Computed values

## YPd (Pm-3m), (111) surface
r2SCAN results
surface energy: 1.23 J/m2

## In3AsSe2 (#156)
r2SCAN+rVV10 results
shear modulus: 18 GPa
Young's modulus: 45 GPa

## Rb3TlCu2Nb2O2Te6 (#2)
r2SCAN results
volume: 33.5 Å³/atom

## MgIn3 (#221)
r2SCAN+rVV10 results
magnetic moment: 0.00 μB/atom

## Rh9(NH3)2(AsS)9 (#4)
rev-vdW-DF2 results
magnetic moment: 0.00 μB/atom

## CaIn2O4 (#91)
r2SCAN results
energy above competing phases: 60 meV/atom

## In3P6N13 (#160), (11-23) surface
r2SCAN results
remark: may be polar
surface energy: 1.88 J/m2

## Ag4Au9Ga2 (#157), slab: large
r2SCAN results
remark: −1.53 eV on another face
adsorption energy of HCOO by r2SCAN: -0.61 eV

## AgTi3S6 (#162), (11-22) surface
r2SCAN results
work function: 5.56 eV

## Na2Mo3Se4 (#2)
r2SCAN results
density: 5.73 g/cm³
energy above competing phases: -4 meV/atom
cohesive energy: 4.10 eV/atom

## Na3Li4SrAg2Mg2Te8 (#6), (100) surface
r2SCAN results
surface energy: 0.32 J/m2

## A15 Nb3Ge, (211) surface
r2SCAN results
work function: 3.80 eV

## Nd2Ru2Al2B (#139), (001) surface
r2SCAN results
work function: 2.37 eV

## SrMg3Pt2Ga2 (#156)
r2SCAN results
formation energy: -0.67 eV/atom

## K19InSn(CN2)11 (#1)
HSE06 results
computed least direct gap: 3.70 eV
computed band gap with spin-orbit coupling: 3.64 eV

## CuMg12Zn3Te16 (#217)
r2SCAN+rVV10 results
density: 4.22 g/cm³
cohesive energy: 3.05 eV/atom
states at Fermi level: 0.306 per eV per atom